ZnMgAsCl (#156), isolated sheet, 1-layer; PBE+D3(BJ); ΔEf -0.6 eV per atom
Pa₃Sb₄ (#220), point defect La_Pa, 1/12 substitution; DFT (PBEsol); energy of substitution -1.3 eV